According to r²SCAN shifted to the HSE06 gap, Ca₂PaS₄ (Pbam, no. 55) has a computed energy difference ΔE (absorption onset minus band gap) of 0.15 eV, a photon energy at which the direct absorption coefficient reaches 10 μm⁻¹ of 4.80 eV, a direct-transition absorption coefficient α(589 nm) of 0.0074 per μm and a photovoltaic efficiency limit of a 0.5 μm film from direct optical transitions of 14.4 %.

At the r²SCAN shifted to the HSE06 gap+SOC level, C12H12BiBr3N2 (P-1) shows a n at 589 nm along the indicatrix axis 34° from the crystallographic c axis of 1.90, a refractive index at 589 nm in a direction 37° from the b axis of 1.97 and a principal refractive index at 589 nm (51° from a) of 2.12.

At the DFT-r2SCAN level, TlSrO2Cl (P21/m) shows a m*_DOS (electrons) of 0.68 mₑ, a CB effective density of states at 300 K of 1.4e+19 cm⁻³, an energy separation to the next conduction band of 1.42 eV, a m_h* of 4.7 mₑ, a hole density-of-states effective mass of 13 mₑ and a valence-band effective DOS at 300 K of 1.1e+21 cm⁻³.

At the r²SCAN+rVV10 level, PdAu2Bi6 (P21/c) shows a Bi 6p orbital occupancy per atom of 3.1 and a DOS-weighted average of E − E_F over occupied Bi 6p states of -3.08 eV.

At the DFT-r2SCAN level, Ca3AlN3 (Cmcm) shows an electron effective mass of 0.27 mₑ.

At the DFT-r2SCAN level, CuAu₃ZnGa (P2₁/m, no. 11) shows a ΔE_f of -0.1 eV/atom.

According to DFT-r2SCAN, La₂Al₃Sn₃ (Pmmm, no. 47) has a smallest aluminum–aluminum separation d_min of 3.09 Å, a NN Al–Sn separation of 3.09 Å, a smallest tin–tin separation d_min of 3.24 Å and a NN La–Al separation of 3.25 Å.

At the DFT-r2SCAN level, Pd₄Cu₃Al₂ (P-3m1, no. 164) shows a ħω_p of 5.98 eV, a r.m.s. Fermi speed of 9.92 ×10⁵ m/s, a ρ_0λ product of 13.9 ×10⁻¹⁶ Ω m², a smallest principal plasma frequency of 3.94 eV, a maximum plasma frequency of 6.77 eV and a figure of merit ρλ along the optimal transport axis of 10.9 ×10⁻¹⁶ Ω m².

At the r²SCAN+rVV10 level, BaAgP (I4₁md, no. 109) shows a ΔE_f of -0.9 eV/atom.

According to r²SCAN+SOC, Sr3In2P4 (C2/c) has a VB spin splitting of 0.00 meV, an α (VB spin splitting) of 0.00 eV Å, a CB spin splitting of 0.00 meV and a CB spin-splitting coefficient α of 0.00 eV Å.

At the DFT-r2SCAN level, MnNi₅Rh₄ (C2/m, no. 12) shows a ΔE_f of 0.0 eV/atom.

At the DFT-r2SCAN level, V₂GaGe₂ (Cmce, no. 64) shows an average volume per atom of 15 Å3/atom.